First-principles data

La2Au4Ga3Si [P-4m2, No. 115], neutral La_Ga (4-fold site), supercell size: 30 atoms
functional: r²SCAN
density of states within about 0.4 eV of the Fermi level: 0.448 states/eV per atom